With DFT-HSE06, we obtain for the (110) surface of ZrPdIn2 (space group P4/mmm) (9.1 Å film) (remark: doubtful: it includes the strain energy of another functional's geometry) an E$_{surf}$ of 1.2 J/m^2.

Calculations on rhombohedral SnSrS$_3$ (11$\bar{2}$0) (space group R$\bar{3}$, no. 148) (slab thickness = 13.6 Å) with DFT-r2SCAN yield an E$_{surf}$ of 0.3 J/m^2.

With WC, we obtain for monoclinic PbAg$_2$Br$_4$ (110) (space group C2/m, no. 12) (slab thickness = 12.7 Å) (remark: doubtful: it includes the strain energy of another functional's geometry) an E$_{surf}$ of 0.1 J/m^2.

With DFT-HSE06, we obtain for the (001) surface of KGaSe2 (space group C2/c) (21.4 Å film) an E$_{surf}$ of 0.3 J/m^2.

With PET-OMAD-S+D3(BJ) (machine-learned potential), we obtain for cubic GaPtZrLi (110) (space group F$\bar{4}$3m, no. 216) (slab thickness = 8.9 Å) an E$_{surf}$ of 2.4 J/m^2.

Calculations on the (110) surface of Ag4CuZn5 (space group P4/mmm) (8.3 Å film) with r²SCAN+SOC (remark: doubtful: it includes the strain energy of another functional's geometry) yield an E$_{surf}$ of 1.1 J/m^2.

With DFT-PBEsol, we obtain for orthorhombic CuPt$_2$Co$_2$ (110) (space group Imm2, no. 44) (slab thickness = 6.4 Å) an E$_{surf}$ of 1.9 J/m^2.

Calculations on orthorhombic AlGaAs$_2$ (100) (space group Imm2, no. 44) (slab thickness = 7.4 Å) with DFT (LDA) (remark: doubtful: it includes the strain energy of another functional's geometry) yield an E$_{surf}$ of 0.7 J/m^2.

With HSEsol, we obtain for rhombohedral Ga$_4$CuNi$_2$Y (11$\bar{2}$0) (space group R$\bar{3}$m, no. 166) (slab thickness = 4.1 Å) (remark: doubtful: it includes the strain energy of another functional's geometry) an E$_{surf}$ of 1.4 J/m^2.

With HISS, we obtain for the (001) surface of Au8CuIn2 (space group Immm) (11.8 Å film) (remark: doubtful: it includes the strain energy of another functional's geometry) an E$_{surf}$ of 0.9 J/m^2.

Calculations on tetragonal Ga$_2$MoTi$_3$ (110) (space group P4/mmm, no. 123) (slab thickness = 11.3 Å) with r²SCAN-L (remark: doubtful: it includes the strain energy of another functional's geometry) yield an E$_{surf}$ of 1.8 J/m^2.

Calculations on tetragonal MnTa$_4$Si (101) (space group P4/mcc, no. 124) (slab thickness = 5.8 Å) with DFT (LDA) (remark: doubtful: it includes the strain energy of another functional's geometry) yield an E$_{surf}$ of 3.1 J/m^2.

With DFT (LDA), we obtain for the (110) surface of Ti4CO (space group I41md) (7.4 Å film) (remark: doubtful: it includes the strain energy of another functional's geometry) an E$_{surf}$ of 3.2 J/m^2.

With DFT-PBEsol, we obtain for the (100) surface of Fe2Al (space group I4/mmm) (4.3 Å film) an E$_{surf}$ of 2.7 J/m^2.

With optPBE-vdW, we obtain for the (100) surface of CsRb4F5 (space group C2/m) (17.4 Å film) (remark: doubtful: it includes the strain energy of another functional's geometry) an E$_{surf}$ of 0.6 J/m^2.

With DFT-PBEsol, we obtain for tetragonal Ru$_2$VNb (110) (space group P4/mmm, no. 123) (slab thickness = 6.2 Å) an E$_{surf}$ of 2.9 J/m^2.